Crystal, Symmetry, Functional, Result
Li2CdSn, "F-43m, no. 216", DFT (r2SCAN), mean Li Bader volume 4.1 Å^3; mean Cd Bader volume 28.8 Å^3; mean Sn Bader volume 40.5 Å^3
ScHf4In5, "P4/mmm, no. 123", DFT (r2SCAN), mean Sc Bader volume 13.8 Å^3; mean Hf Bader volume 18.6 Å^3; mean In Bader volume 25.3 Å^3
BaCa5As4, "C2/m, no. 12", r2SCAN+rVV10, mean Ba Bader volume 28.4 Å^3; mean Ca Bader volume 16.4 Å^3; mean As Bader volume 49.1 Å^3
YVRh2Sb2, "Pmn21, no. 31", DFT (r2SCAN), mean Y Bader volume 15.2 Å^3; mean V Bader volume 11.8 Å^3; mean Rh Bader volume 21.8 Å^3; mean Sb Bader volume 26.4 Å^3
YCuIn2, "I4/mmm, no. 139", DFT (r2SCAN), mean Y Bader volume 16.1 Å^3; mean Cu Bader volume 17.8 Å^3; mean In Bader volume 25.8 Å^3
KPbPu2Cl8, "P2/m, no. 10", r2SCAN+U, mean K Bader volume 21.1 Å^3; mean Pb Bader volume 24.8 Å^3; mean Pu Bader volume 23.0 Å^3; mean Cl Bader volume 36.1 Å^3
Ta2Nb8Rh, C2/m, DFT (r2SCAN), mean Ta Bader volume 18.7 Å^3; mean Nb Bader volume 16.9 Å^3; mean Rh Bader volume 20.6 Å^3
Ce2Ni5Zn2, "R-3m, no. 166", DFT (r2SCAN), mean Ce Bader volume 19.0 Å^3; mean Ni Bader volume 13.5 Å^3; mean Zn Bader volume 14.2 Å^3
SnP2O3Cl8, "P-1, no. 2", r2SCAN+rVV10, mean Sn Bader volume 11.3 Å^3; mean P Bader volume 4.4 Å^3; mean O Bader volume 15.6 Å^3; mean Cl Bader volume 31.8 Å^3
Na2LiGaBr4, Imma, r2SCAN+rVV10, mean Na Bader volume 9.6 Å^3; mean Li Bader volume 4.4 Å^3; mean Ga Bader volume 22.1 Å^3; mean Br Bader volume 40.2 Å^3
Pd15P2, "R-3, no. 148", DFT (r2SCAN), mean Pd Bader volume 15.5 Å^3; mean P Bader volume 10.6 Å^3
LaMgN3, "P-1, no. 2", DFT (r2SCAN), mean La Bader volume 18.7 Å^3; mean Mg Bader volume 5.5 Å^3; mean N Bader volume 14.7 Å^3
SrRh3C, Pm-3m, DFT (r2SCAN), mean Sr Bader volume 14.6 Å^3; mean Rh Bader volume 17.2 Å^3; mean C Bader volume 8.3 Å^3
Cu5Te6, C2/m, DFT (r2SCAN), mean Cu Bader volume 13.4 Å^3; mean Te Bader volume 29.6 Å^3
K2TlBiI6, "R3, no. 146", r2SCAN+rVV10, mean K Bader volume 23.4 Å^3; mean Tl Bader volume 32.6 Å^3; mean Bi Bader volume 24.6 Å^3; mean I Bader volume 55.7 Å^3
C5H11NO2, "P21/c, no. 14", r2SCAN+rVV10, mean C Bader volume 7.6 Å^3; mean H Bader volume 6.0 Å^3; mean O Bader volume 15.0 Å^3; mean N Bader volume 17.2 Å^3
La4RhGa, "C2/c, no. 15", DFT (r2SCAN), mean La Bader volume 29.4 Å^3; mean Rh Bader volume 26.0 Å^3; mean Ga Bader volume 34.1 Å^3
Pd2VTe6, "C2/m, no. 12", r2SCAN+rVV10, mean Pd Bader volume 18.0 Å^3; mean V Bader volume 12.1 Å^3; mean Te Bader volume 30.2 Å^3
Ra3(AsO4)2, R-3m, DFT (r2SCAN), mean Ra Bader volume 26.4 Å^3; mean As Bader volume 7.7 Å^3; mean O Bader volume 15.6 Å^3
KFePuS3, "P21/m, no. 11", r2SCAN+rVV10, mean K Bader volume 20.9 Å^3; mean Fe Bader volume 12.5 Å^3; mean Pu Bader volume 20.0 Å^3; mean S Bader volume 31.4 Å^3
Y3ScC2Se2, "P3m1, no. 156", DFT (r2SCAN), mean Y Bader volume 14.4 Å^3; mean Sc Bader volume 10.7 Å^3; mean C Bader volume 21.0 Å^3; mean Se Bader volume 29.4 Å^3
C17H14Cl2N2O2, "P-1, no. 2", r2SCAN+rVV10, mean C Bader volume 9.7 Å^3; mean H Bader volume 5.6 Å^3; mean O Bader volume 16.4 Å^3; mean N Bader volume 13.9 Å^3; mean Cl Bader volume 29.0 Å^3
Ni3Rh2Pt3, "Immm, no. 71", DFT (r2SCAN), mean Ni Bader volume 10.1 Å^3; mean Rh Bader volume 13.8 Å^3; mean Pt Bader volume 16.4 Å^3
HfTiNb, "C2/m, no. 12", DFT (r2SCAN), mean Hf Bader volume 19.3 Å^3; mean Ti Bader volume 14.2 Å^3; mean Nb Bader volume 24.3 Å^3